{"formula": "a free-standing (001) film of 6 cation layers cut from polar orthorhombic (Pca21) HfO2", "case": "polar axis c, with 1 × (Cl⁻ added on the positive face and H⁺ added on the negative face) per 26 Å² cell", "xc": "HSE06 on r2SCAN+rVV10 geometries", "remark": "not checked against measurements; rough, as the bare film leaves this phase", "adsorption energy ΔE_ads of HCl on the bare slab, normalized per pair of surface charges added (negative if stabilizing) [eV]": -0.672}
{"formula": "a free-standing (100) film of 8 cation layers cut from tetragonal (P42/nmc) ZrO2", "case": "indexed on a 3.6 × 3.6 × 5.2 Å cell, with 1 × (3 O replaced by 2 N) on each face per 37 Å² cell", "xc": "r2SCAN on r2SCAN+rVV10 geometries", "remark": "not checked against measurements; it may have no barrier to the lower form; rough, as the bare film leaves this phase; only metastable", "ΔE per 3 O → 2 N substitution (vs. bare film, NH3 in, H2O out, negative if favorable) [eV]": 4.966}